Simulation summary

- cristobalite-like GeSe2 (I-42d), Sr atom occupying a Ge lattice site: r2SCAN+rVV10 nearest-neighbour distance d_NN of Sr (neighbour: Se), charge +2 2.91 angstrom, displacement of Sr from the lattice site in charge state +2 2.10 angstrom, nearest-neighbour distance d_NN of Sr (neighbour: Se), charge +1 2.87 angstrom, displacement of Sr from the lattice site in charge state +1 2.65 angstrom, nearest-neighbour distance d_NN of Sr (neighbour: Se), charge 0 2.85 angstrom, displacement of Sr from the lattice site in charge state 0 2.56 angstrom